Computed values

At the ωB97M-V/SMD//B3LYP-D4 with no outer waters level, [RuF4(OH)2]²⁻(aq) (six-coordinate octahedral, total spin 1) shows a highest occupied MO energy of -8.823 eV, an E(LUMO) (may correspond to a diffuse state) of -0.288 eV, a ΔE_solv (continuum model) of -882.6 kJ/mol and a total dipole moment (COM origin) of 4.23 D. According to RPBE on r2SCAN geometries, As substituting for Mo at the unstable stacking fault for 1/2[1-11] slip on (110) in Mo in Im-3m (remark: not checked against measurements; the reference site may not be converged) has a segregation energy at the site closest to the fault plane (negative = bound) of -0.861 eV. At the DFT (r2SCAN) level, amorphous indium gallium zinc oxide (In:Ga:Zn = 5:1:3 in atomic ratio) with interstitial hydrogen (remark: a learned potential made the glass; not checked against measurements; the RPA puts such levels lower in energy; some of its traps are shallow in r2SCAN, and may ionise in a larger cell) shows a standard deviation across samples of the thermodynamic (+1/-1) transition level, each charge state at its most stable site of 0.07 eV. At the scalar-relativistic r2SCAN level, the I + Os system (two neutral atoms in free space) (lowest state found, φ defined by V(r) = (Z_1Z_2e²/4πε_0r)φ(r)) (remark: not checked against measurements) shows a Coulomb screening factor for atoms 0.9 Å apart of 0.00783, a Coulomb screening factor for atoms 1 Å apart of 0.00553 and a Coulomb screening factor for atoms 1.1 Å apart of 0.00392. According to scalar-relativistic CCSD(T), an isolated pair of neutral O and Cd atoms (lowest electronic state found, head-on collision, by centre-of-mass energy) (remark: not checked against measurements) has a minimum approach distance at an energy of 1000 eV of 0.4596 Å and a minimum approach distance at an energy of 3000 eV of 0.2974 Å. At the rev-vdW-DF2 level, Ru(dmbd)(CO)3 adsorbed on Al-terminated RuAl(100) precovered with 4.3 C2H5 per nm² (1.61 nm² cell, dmbd: 2,3-dimethylbutadiene) (remark: this method missed its lab check on clean surfaces; it binds differently on the clean surface) shows a change in E_ads with respect to the pristine surface (positive = less strongly bound) of 0.72 eV. At the rev-vdW-DF2//r2SCAN+rVV10 level, MoCl5 adsorbed on clean C54-TiSi2(001) (1.57 nm² supercell) (remark: not checked against measurements; the slab has a lower form) shows a molecular ΔE_ads (negative for binding) of -7.02 eV. At the hybrid DFT (HSE06) level, a Zr atom (bonded to 7 O at 1.97 to 2.54 Å; 2.2 Å from the defect's centre; 1.3 Å into the orthorhombic Hf0.5Zr0.5O2 from the interface) at an O vacancy (charge +2; 0.4 Å into the orthorhombic Hf0.5Zr0.5O2 from the interface) in a stack of layer of (100)-oriented o-Hf0.5Zr0.5O2 with an amorphous SiO2 underlayer (remark: one small model of the interface; the alloy is an ordered stand-in; atoms move off their sites) shows a ground-state IAO charge of Zr of 1.60 e. At the B2GP-PLYP-D3(BJ)//ωB97X-D3(BJ) level, gaseous SbHCl (name: chlorohydridoantimony) (remark: not checked against measurements) shows a vertical ionization potential of 8.47 eV, an AIE of 8.43 eV, an E(neutral) − E(anion) with both at the neutral equilibrium geometry of 1.43 eV, an adiabatic electron affinity of 1.58 eV and an anion vertical detachment energy of 1.63 eV. At the r2SCAN+rVV10//rev-vdW-DF2 level, the reaction C2H2* → CHC* + H* on Al/Rh-terminated RhAl(110) (remark: not checked against measurements) shows an energy change of the surface reaction, each species adsorbed on its own of 0.45 eV. According to DFT (LDA), the perovskite modification of SrTiO3 (fully strained (001)-oriented film on LaNiO3, I4cm symmetry, pseudocubic axes a ≤ b) (remark: not checked against measurements; the cell is polar, so this may be a frozen ferroelectric's response; omits the quantum motion that keeps real SrTiO3 non-polar) has a P_ionic from formal oxidation states of 14.1 μC/cm2. At the r2SCAN+rVV10//rev-vdW-DF2 level, the TaHBr4* + H* -> TaBr4* + H2* step on the Al-terminated Al3Ta(110) slab (remark: the same calculation in rev-vdW-DF2 missed its lab check) shows an Ea relative to separately adsorbed reactants of 1.29 eV. At the BEEF-vdW on rev-vdW-DF2 geometries level, an ordered monolayer of the silanetriol C4H12O3Si (O-H* + R-Si(OH)3 → O-Si(OH)2R* + H2O, R = butyl) on OH-terminated α-Al2O3(0001) with a bridging OH density of 15.3 nm⁻² (surface density 3.41 molecules per nm², 2 in each cell) (remark: not checked against measurements; the silanes aren't cross-linked) shows an energy of reaction per attached molecule starting from the unfunctionalised substrate and the gas (negative if downhill) of -0.23 eV. According to DFT (r2SCAN), an O atom (bonded to 3 In and 1 Ga; 3.44 Å from the defect) at interstitial H (charge -1; as a hydroxyl; nearest metals Ga at 2.5 Å, In at 2.6 Å, Zn at 2.8 Å, Zn at 2.9 Å and In at 3.1 Å) in glassy InGaZnO4 (remark: not checked against measurements; a learned potential made the glass; it may ionize in a larger cell; metals trap two of the electrons, and in HSE06 such forms are almost never as stable as charge +1; without the cell's charged background, about 0.2 eV higher per unit of positive charge; with the core hole its sign may differ) has an initial-state O 1s binding energy relative to the average for oxygen in the defect-free film of -0.04 eV and a change in the atom's initial-state O 1s binding energy on introducing the defect of -0.06 eV. At the ωB97X-D3(BJ) level, gaseous MoO2H (name: hydridodioxomolybdenum) shows a Hirshfeld charge on Mo of 0.83 e, a q_Hirshfeld per O atom of -0.35 e, a Hirshfeld charge on H of -0.13 e, an integrated spin density on the Mo atom (Hirshfeld partitioning) of 0.91, a per-atom O Hirshfeld spin population of 0.04 and an integrated spin density on the H atom (Hirshfeld partitioning) of 0.00. At the PBEsol (partly with r2SCAN force constants) + T-matrix and Boltzmann transport level, Sn on B's site in BN in F-43m (charge +1, no free-carrier scattering, 1e20 defects/cm³) (remark: the same calculation in r2SCAN missed its lab check on dopants that give free carriers; from a small supercell, whose images affect the defect strongly) shows a phonon thermal conductivity at room temperature with the defect's mass mismatch but unchanged force constants of 336 W/m-K.